DFT results

DD-r²SCAN + one-dimensional multiphonon theory with HSE06 coupling run on cubic Y2O3 in Ia-3, Si on Y's site, on the Y site with 6 O neighbours at a mean 2.28 Å, net spin 1 μB at charge 0 and 0 μB at charge -1, in a metastable form at charge 0 (remark: it has rearranged away from the named sites; one charge is never the lowest (negative U); such values missed their lab check badly, and real capture can be far faster) finished: direct multiphonon capture cross-section at 300 K (electron capture at charge 0) = 6.8e-15 cm²